Formula & Case & Method & Remark & Result \\
\hline
gas-phase reaction Zn(C2H5)(acac) → Zn(acac) + C2H5 & acac: acetylacetonate & a collision-limit estimate on r2SCAN-D4//PBE0-D3(BJ) with Lindemann falloff & not checked against measurements & log10 of an upper bound on the rate constant in s⁻¹ at 300 °C, in 100 Pa of N₂ -4.3 \\
amorphous InGaZnO4 & O atom (bonded to 2 In and 2 Ga at 1.91 to 2.24 Å), defect-free, quenched sample 2 & HSE06 on r2SCAN geometries & such values missed their lab check; a learned potential made the glass & NQCC C_Q for ¹⁷O 2.06 MHz \\
Si-N cleavage reaction in silicon nitride wet etching by aqueous NH₂O⁻ (model cluster Si(OH)₃-NHSiH₃) & associative attack at 1 molar etchant, with 3 more water molecules included explicitly & PBE0-D3(BJ)/SMD//B3LYP-D4 & this method missed its lab check; ωB97M-V's Si-N barriers are far below those from measured etch rates & ΔG‡ at 25 °C (maximum rise in G from the reactants or any prior minimum) 58.7 kJ/mol; lg(k/s⁻¹) per bond from Eyring theory at 25 °C and c(etchant) = 1 mol/L 2.5 \\
CH₃N(ads) → CH₃(ads) + N(ads) on the Ni(111) surface & - & optB88-vdW//rev-vdW-DF2 & not checked against measurements & reaction energy with each species adsorbed separately 0.50 eV \\
the Pd vacancy on Pd/Si-terminated Fe2P-type Pd2Si(10-10) & ideal cut, lowest-energy termination & r2SCAN & this method missed its lab check on pure metals' adatoms; the crystal distorts easily, so it may depend on the cell & migration barrier along [001] 0.58 eV; total activation energy of diffusion (E_form + E_mig) in the [001] direction, stoichiometric crystal at 300 °C 0.88 eV \\
gaseous ReOF4 & name: tetrafluorooxorhenium & ωB97X-D3(BJ) & - & q_Hirshfeld(Re) 0.93 e; q_Hirshfeld(O) -0.18 e; Hirshfeld partial charge on each fluorine atom -0.19 e; Hirshfeld ρs(Re) 0.79; Hirshfeld ρs(O) -0.04; Hirshfeld spin density on each fluorine atom 0.06 \\
(101)-oriented α-cristobalite SiO₂ with 4.9 single surface silanol groups per square nanometer & etch step (*O)SiF3 + SF4(g) → *OSF3 + SiF4(g) (SF4 breaking the last Si-O back bond; once the site has reacted with 2 HF), supercell cross-section 1.63 nm² & r2SCAN+rVV10 & - & zero-point contribution to the activation barrier measured from the adsorbed reactant 0.00 eV; ZPE(TS) − ZPE(separated reactants) 0.02 eV; vibrational zero-point correction to ΔE_ads of the unreacted molecule 0.02 eV; ΔE_ZPE (separated reactants → separated products) -0.01 eV \\
formation of cyclo[CCCHCHCHCH]* and C2* from cyclo[C(CC)CCHCHCHCH]* on the Mo(111) facet & - & RPBE//rev-vdW-DF2 & - & activation energy from the adsorbed reactant 0.77 eV \\